Computed values

Compound  Symmetry  Theory  Result  measured
Na₂MgMn₂P₂H₂  I4/mmm  r²SCAN  crystal density 3.04 g/cm³; signed distance to the hull of all other phases (positive above) -1 meV/atom; cohesive energy 2.99 eV/atom  -
K₈Ru₄Nb₃SbO₂₄  Pm-3m  r²SCAN  crystal density 5.11 g/cm³; signed distance to the hull of all other phases (positive above) 42 meV/atom; cohesive energy 4.99 eV/atom  -
V3O5  Cmcm  r²SCAN+U  crystal density 4.32 g/cm³; signed distance to the hull of all other phases (positive above) 14 meV/atom; DOS(EF) 0.27 per eV per atom  V3O5 (Magnéli phase, P2/c): density = 4.76 g/cm³
Sr5GeAs2  I-4  r²SCAN  crystal density 3.98 g/cm³; signed distance to the hull of all other phases (positive above) 72 meV/atom; cohesive energy 3.34 eV/atom; DOS(EF) 0.06 per eV per atom  -
Bi  I4/mcm  r²SCAN+rVV10  crystal density 10.85 g/cm³; signed distance to the hull of all other phases (positive above) 116 meV/atom; cohesive energy 2.41 eV/atom; DOS(EF) 0.52 per eV per atom  Bi (R-3m): density = 9.747 g/cm³ (at STP), cohesive energy = 207.1 kJ/mol (sublimation enthalpy at 298 K)
BiTaCl₈  Pnma  rev-vdW-DF2  crystal density 3.76 g/cm³; signed distance to the hull of all other phases (positive above) 55 meV/atom  -
Cu2TlAs  I-42d  r²SCAN+rVV10  crystal density 8.06 g/cm³; signed distance to the hull of all other phases (positive above) 216 meV/atom; cohesive energy 3.23 eV/atom; DOS(EF) 0.37 per eV per atom  -
ZrTiVMn₃  P6₃mc  r²SCAN  crystal density 6.42 g/cm³; signed distance to the hull of all other phases (positive above) 11 meV/atom; cohesive energy 4.28 eV/atom; DOS(EF) 0.66 per eV per atom  -
beta-Mg₃As₂  P-3m1  r²SCAN+rVV10  crystal density 3.52 g/cm³; cohesive energy 3.07 eV/atom  Mg3As2 (Mn2O3 type, Ia-3): density = 3.148 g/cm³
AgPdNbO₄  I4/mmm  r²SCAN  crystal density 6.24 g/cm³; signed distance to the hull of all other phases (positive above) 349 meV/atom; cohesive energy 4.85 eV/atom; DOS(EF) 0.28 per eV per atom  -
MnPdGe2  C2/m  r²SCAN  crystal density 7.84 g/cm³; cohesive energy 3.97 eV/atom; DOS(EF) 0.305 per eV per atom  -
In4BiAs3  I-42m  r²SCAN+rVV10  crystal density 6.11 g/cm³; signed distance to the hull of all other phases (positive above) 25 meV/atom; cohesive energy 3.04 eV/atom; DOS(EF) 0.00 per eV per atom  -